DFT results

Task: estimate the PET-OMat-S (machine-learned potential) result for HfZrN2 in #123.
Answer: lowest optical phonon at the zone centre (negative if imaginary) 169.4 cm⁻¹